Simulation summary

We ran CAM-B3LYP on As₂O₂S₂Se [C2/c, monoclinic] and found that its calculated min. direct gap is 4.555 eV.